DFT results

Compound & Symmetry & System & Theory & Result \\
\hline
GdCu & - & thin film exposing the (110) face, around 12 Å in thickness & PBEsol & average DOS within approximately ±0.2 eV of the Fermi level 1.101 states/eV per atom; spin polarisation in the vicinity of the Fermi level -12.75 %; largest atomic spin magnetic moment 7.018 μB \\
CaBe2Ge2-type SrPd$_2$Sb$_2$ & - & - & r2SCAN+SOC & average DOS within approximately ±0.2 eV of the Fermi level 0.441 states/eV per atom \\
Cd$_2$SSe & I4$_1$/amd & - & OFR2 & average DOS within approximately ±0.2 eV of the Fermi level 0.153 states/eV per atom \\
Ta$_2$W & - & thin film exposing the (110) face, thickness ≈ 9 Å, indexed as {611} in the underlying cubic cell, Mo substituted for the outermost W & WC & average DOS within approximately ±0.2 eV of the Fermi level 1.038 states/eV per atom \\
InAu2Sb & P4/mmm & (110) surface, 11.2 Å film & r2SCAN & average DOS within approximately ±0.2 eV of the Fermi level 0.376 states/eV per atom \\
Mg2Ag3In & P-3m1 & (10-10) surface, 16.2 Å film & vdW-DF3-opt1 & average DOS within approximately ±0.2 eV of the Fermi level 0.319 states/eV per atom \\
WRh$_3$(10$\bar{1}$1) slab & P6$_3$/mmc & 6.4 Å slab & r2SCAN & average DOS within approximately ±0.2 eV of the Fermi level 1.126 states/eV per atom \\
platinum (Pt) & I4/mmm & - & OFR2 & average DOS within approximately ±0.2 eV of the Fermi level 1.136 states/eV per atom; average Fermi velocity 6.499 10⁵ m/s \\
MgLaPd$_2$Al(100) slab & P4/nmm & 6.4 Å slab & MVS & average DOS within approximately ±0.2 eV of the Fermi level 0.625 states/eV per atom \\
PdCu2 & I4/mmm & - & vdW-DF-cx & average DOS within approximately ±0.2 eV of the Fermi level 0.275 states/eV per atom; average Fermi velocity 8.600 10⁵ m/s \\
Sc$_2$AuGa$_3$(11$\bar{2}$0) slab & P3m1 & 10.8 Å slab & r2SCAN+SOC & average DOS within approximately ±0.2 eV of the Fermi level 0.507 states/eV per atom \\
PdAg$_5$Sn$_2$(11$\bar{2}$0) slab & P3m1 & 4.6 Å slab & PBEsol & average DOS within approximately ±0.2 eV of the Fermi level 0.370 states/eV per atom \\